Computed values

BaMg2Al2N4 (Cm, #8) by r²SCAN -> cell volume per atom 13 Å^3/atom
Na2GdCl5 (Pnma, #62) by r²SCAN -> local magnetic moment on Gd 6.96 μ_B
Ba3Cr2S6 (R-3c, #167) by r²SCAN -> net magnetization 0.0 μB/atom
high-pressure delta-vanadium pentoxide by r²SCAN -> average on-site force constant of V 524 N/m, average on-site force constant of O 247 N/m
Cu2BeSiTe4 (I-42m, #121), T = 600 K by r2SCAN+rVV10 -> median free path of the heat carriers 84 nm, median group velocity of heat-carrying phonons 2.0 km/s, median relaxation time τ of the heat carriers 36 ps
NiAl2Cr3S8 (R3m, #160) by r²SCAN -> net magnetization 0.0 μB/atom
Sc3ZrO6 (P2_1/m, #11), T = 300 K by r²SCAN -> phonon frequency at which cumulative κ_lat reaches 50% of the total 103 cm^-1, phonon frequency at which cumulative κ_lat reaches 90% of the total 260 cm^-1
Zr2Ni2AlSb (I-42d) by r²SCAN -> ordinary refractive index 4.486, refractive index nc (E ∥ c) 4.495
Hf3Pd4As4 (Pm, #6), conduction electrons by HSE06 + SOC -> absolute Seebeck coefficient S(T = 900 K) at doping level N = 1e+18 cm⁻³ 0 μV K⁻¹, absolute Seebeck coefficient S(T = 900 K) at doping level N = 1e+19 cm⁻³ -1 μV K⁻¹, absolute Seebeck coefficient S(T = 900 K) at doping level N = 1e+20 cm⁻³ -8 μV K⁻¹, absolute Seebeck coefficient S(T = 900 K) at doping level N = 1e+21 cm⁻³ -37 μV K⁻¹
orthorhombic lead fluoride, conduction electrons by r2SCAN + SOC -> absolute Seebeck coefficient S(T = 600 K) at doping level N = 1e+18 cm⁻³ -692 μV K⁻¹, absolute Seebeck coefficient S(T = 600 K) at doping level N = 1e+19 cm⁻³ -494 μV K⁻¹, absolute Seebeck coefficient S(T = 600 K) at doping level N = 1e+20 cm⁻³ -307 μV K⁻¹, absolute Seebeck coefficient S(T = 600 K) at doping level N = 1e+21 cm⁻³ -155 μV K⁻¹
melilite-type Ba2MnGe2O7 by r2SCAN+U -> upper limit of the phonon spectrum 851 cm^-1, highest zone-center longitudinal optical phonon frequency 851 cm^-1, centroid of the phonon DOS 327 cm^-1, Debye temperature from the mean phonon frequency 628 K, largest phonon DOS gap 179 cm^-1, vibrational energy at 0 K 60.8 meV per atom
AgGaCr4Se8 (F-43m, #216) by r²SCAN -> centroid of the phonon DOS 173 cm^-1, Debye temperature from the mean phonon frequency 332 K, largest phonon DOS gap 16 cm^-1, vibrational energy at 0 K 32.2 meV per atom, cv at 298 K 0.321 J/(g K)